Computed values

| Compound | Symmetry | Method | Result |
|---|---|---|---|
| CoOs | P4/mmm | DFT (r2SCAN) | density 16.71 g/cm³; energy above competing phases 297 meV/atom; cohesive energy 6.13 eV/atom |
| Na2La2V3O10 | I4/mmm | r²SCAN+U | density 5.21 g/cm³; energy above competing phases 21 meV/atom |
| Rb4OI2 | I4/mmm | DFT (r2SCAN) | density 3.60 g/cm³; energy above competing phases -6 meV/atom; cohesive energy 2.67 eV/atom |
| YFeNi | Imma | DFT (r2SCAN) | density 7.00 g/cm³; energy above competing phases 99 meV/atom; cohesive energy 4.63 eV/atom; states at Fermi level 0.73 per eV per atom |
| BeMn(OH)4 | P21 | DFT-PBE | density 2.29 g/cm³; energy above competing phases 50 meV/atom; cohesive energy 4.33 eV/atom |
| Ta6Ni16Be7 | Fm-3m | DFT (r2SCAN) | density 10.81 g/cm³; energy above competing phases -8 meV/atom; cohesive energy 5.52 eV/atom; states at Fermi level 0.60 per eV per atom |
| LaTaO4 | I41/a | DFT-PBE | density 7.36 g/cm³; energy above competing phases 6 meV/atom; cohesive energy 7.37 eV/atom |
| K2Ti3Se6 | P-31m | DFT-PBE | density 4.08 g/cm³; cohesive energy 4.25 eV/atom; states at Fermi level 0.58 per eV per atom |